PBE gives the (11-20) surface of Ga3AsSb2 in P3m1 (6.3 Å film) (remark: doubtful: it includes the strain energy of another functional's geometry) a surface energy of 0.5 J m⁻². PW91 gives CdZnTe2 in #160 a V/N of 33 Å^3/atom. MACE-MPA-0+D3(BJ) (machine-learned potential) gives the neutral In vacancy (next to 4 P) in In6P4SbAs in #21 (24 atoms per supercell, pure elements as reference) a defect formation energy of 3.0 eV. PBEsol predicts that Pt substituting for Cu in Co2NiCu in Pmm2 (12.5% Pt) has a lattice parameter along the a axis of 2.473 Å, a unit cell dimension b of 4.069 Å, a c-axis length of 4.280 Å, an average nearest-neighbor distance at the 12-coordinate dopant site of 2.518 Å and a relative change in volume per atom of 1.329 %. PW91 predicts that the (1 1 0) facet of Sn2S3Se in #44 (15.7 Å slab) (remark: doubtful: it includes the strain energy of another functional's geometry) has a surface energy of 0.3 J m⁻². PBEsol predicts that the neutral Al vacancy (site 1 of 3) in Al3GaO6 in #146 (40-atom supercell) has a mean outward NN displacement Δr around the defect of 0.166 Å and a largest displacement of a host atom of 0.310 Å. PET-MAD-S 1.6+D3(BJ) (machine-learned potential) predicts that Sb4SeS3Te2 in #6 has an incompressibility of 23 GPa. PBEsol gives the neutral Si vacancy (next to 2 Ge and 2 Si) in Si3CGe2 in #119 (30-atom supercell) an electronic DOS in a window of about ±0.4 eV centered on the Fermi energy of 0.061 states/eV per atom.